DFT results

PBEsol on HSE06 geometries run on monoclinic HfO2 [P21/c], Sc on Hf's site next to interstitial Cu, charge +1, spin 1/2, about C1 symmetry, nucleus: O with 1 Cu at 1.90 Å, 2 Hf at 2.10 to 2.17 Å and 1 Sc at 2.22 Å, 1.9 Å from the atom with the most spin finished: isotropic hyperfine parameter a for ¹⁷O = -26.8 MHz, anisotropic ¹⁷O hyperfine coupling constant b (A∥ = a + 2b) = -19.0 MHz, quadrupolar coupling constant χ of oxygen-17 = -3.87 MHz, integrated spin magnetization in the atom's Voronoi volume = 0.115 electrons
DD-PBE0 on HSE06 geometries run on m-ZrO2, vanadium substituting for Zr, charge -2, spin 3/2, about C1 symmetry, nucleus: O with 2 Zr at 1.97 to 2.09 Å and 1 V at 2.05 Å, 2.05 Å from the atom with the most spin finished: isotropic hyperfine parameter a for ¹⁷O = 3.03 MHz, anisotropic ¹⁷O hyperfine coupling constant b (A∥ = a + 2b) = -0.70 MHz, quadrupolar coupling constant χ of oxygen-17 = 0.33 MHz, integrated spin magnetization in the atom's Voronoi volume = 0.039 electrons
HSE06 run on monoclinic Ga2O3, S_O, charge +1, spin 1/2, on the O site with 3 Ga at a mean 1.91 Å, about C1 symmetry, nucleus: O with 3 Ga at 1.87 to 2.06 Å, 2.54 Å from the atom with the most spin (remark: this charge is never the stable one) finished: isotropic hyperfine parameter a for ¹⁷O = -75.4 MHz, anisotropic ¹⁷O hyperfine coupling constant b (A∥ = a + 2b) = -42.7 MHz, quadrupolar coupling constant χ of oxygen-17 = 3.93 MHz, electric field gradient asymmetry parameter = 0.61, integrated spin magnetization in the atom's Voronoi volume = 0.259 electrons, Ns↑ − Ns↓ in the atom's PAW sphere = 0.011 electrons
r2SCAN on HSE06 geometries run on corundum (Al2O3), Mg_Al–Y_Al, charge +1, spin 1, about C1 symmetry, nucleus: O with 3 Al at 1.88 to 2.13 Å, with the most spin (remark: in a test radical the isotropic part was over 25% off the all-electron value) finished: isotropic hyperfine parameter a for ¹⁷O = -42.3 MHz, anisotropic ¹⁷O hyperfine coupling constant b (A∥ = a + 2b) = -50.0 MHz